Computed values

Hf3Se (hafnium selenide) (Cmcm, #63)
functional: DFT (r2SCAN)
DOS within ~0.4 eV of E_F: 0.606 states/eV per atom

Pt2NiCu2Al7 (Cm), neutral Al-on-Cu antisite (next to 5 Al and 3 Ni), 36-atom cell
functional: DFT (PBEsol)
remark: doubtful
DOS within ~0.4 eV of E_F: 0.430 states/eV per atom

AlIn4N2As3 (Cm, #8)
functional: DFT (PBEsol)
DOS within ~0.4 eV of E_F: 0.132 states/eV per atom

Fe-Pt compound Fe4Pt5 (I4/mmm, #139), neutral vacant Fe site, 27-atom host supercell
functional: DFT (r2SCAN)
DOS within ~0.4 eV of E_F: 0.701 states/eV per atom
spin polarization ratio near the Fermi energy: -43.37 %
net spin magnetic moment per cell: 41.34 μB
maximum local spin moment: 3.393 μB

Ru-Co-Ni-Al compound RuCo2NiAl4 (C2, #5)
functional: r²SCAN+rVV10
DOS within ~0.4 eV of E_F: 0.296 states/eV per atom
spin polarization ratio near the Fermi energy: 19.18 %
maximum local spin moment: 0.754 μB

Ba-Mg-Au compound BaMg2Au (R3m, #160), Cd on the Au site, 1 of 8 replaced
functional: TM
DOS within ~0.4 eV of E_F: 0.750 states/eV per atom

MgLa2YN (magnesium lanthanum yttrium nitride) (P4/mmm, #123)
functional: DFT (PBEsol)
DOS within ~0.4 eV of E_F: 0.834 states/eV per atom

Ca5Sn3H (calcium tin hydride) (Fmmm, #69), neutral vacant H site, 36-atom host supercell
functional: TASK
DOS within ~0.4 eV of E_F: 0.427 states/eV per atom

Pd-Cu-Ga compound Pd6CuGa (P4/mmm, #123)
functional: SOGGA
DOS within ~0.4 eV of E_F: 0.920 states/eV per atom

CaHfNi2 (P4/mmm), Cd substituting for Ca, 25% Cd
functional: DFT (PBEsol)
DOS within ~0.4 eV of E_F: 0.600 states/eV per atom

Mg3Y3PtSi2 (magnesium yttrium platinum silicide) (P31m, #157), Zn on the Si site, 1 of 12 replaced
functional: DFT (r2SCAN)
DOS within ~0.4 eV of E_F: 0.391 states/eV per atom

Sr-Ca-Pd-Ir compound Sr4Ca6Pd3Ir (P1, #1)
functional: DFT (PBEsol)
DOS within ~0.4 eV of E_F: 0.486 states/eV per atom
enthalpy of mixing ΔH_mix from the C2/m end members Sr2Ca3Ir2 and Sr2Ca3Pd2: -9.883 meV/atom

Mg-La-Au-Ga compound MgLa2Au3Ga4 (P-4m2, #115), neutral C interstitial, 30-atom host supercell
functional: BEEF-vdW
DOS within ~0.4 eV of E_F: 0.470 states/eV per atom

Ni-Cu-Zn-Al compound NiCuZnAl (P4mm, #99), Sn on the Al site, 1 of 8 replaced
functional: MS1
DOS within ~0.4 eV of E_F: 0.342 states/eV per atom

Al3In3N2As4 (P3m1, #156), S on the As site (site 3 of 4), 1 of 12 replaced
functional: hybrid DFT (HSE06)
DOS within ~0.4 eV of E_F: 0.058 states/eV per atom

SrCuSb (P4/nmm)
functional: DFT (PBEsol)
DOS within ~0.4 eV of E_F: 0.180 states/eV per atom

HfZr3Co4 (Pmmm), neutral Co-on-Zr antisite (site 1 of 2), 32-atom cell
functional: DFT (PBEsol)
DOS within ~0.4 eV of E_F: 0.868 states/eV per atom
spin polarization ratio near the Fermi energy: 0.86 %
net spin magnetic moment per cell: 4.095 μB
maximum local spin moment: 0.607 μB

Ca2Pd4SnGe3 (calcium palladium tin germanide) (P-4m2, #115), Si on the Ge site (4-fold site), 1 of 12 replaced
functional: DFT (r2SCAN)
DOS within ~0.4 eV of E_F: 0.456 states/eV per atom

γ-AlTi, In on the Ti site, 1 of 16 replaced
functional: HSE12+SOC
DOS within ~0.4 eV of E_F: 0.482 states/eV per atom

In3B2P2As3 (Cm), Sb substituting for P (3-fold site), 1 in 6
functional: hybrid DFT (HSE06)
DOS within ~0.4 eV of E_F: 0.012 states/eV per atom

HfTiMoSi6 (hafnium titanium molybdenum silicide) (P2, #3), neutral antisite Si on the Ti sublattice, 36-atom host supercell
functional: HSE12s
DOS within ~0.4 eV of E_F: 0.255 states/eV per atom

Nb3TaAs2P2 (C2, #5), Se on the P site, Se doping level: 25%
functional: SCAN
DOS within ~0.4 eV of E_F: 0.296 states/eV per atom

La2Pd4AuSb3 (lanthanum palladium gold antimonide) (C222, #21), Li on the Pd site (site 2 of 3), 1 of 12 replaced
functional: hybrid DFT (HSE06)
DOS within ~0.4 eV of E_F: 0.301 states/eV per atom

SnPt3Se8 (tin platinum selenide) (P-3m1, #164), P on the Se site (site 1 of 4), 1 of 32 replaced
functional: r²SCAN+D3(BJ)
DOS within ~0.4 eV of E_F: 0.140 states/eV per atom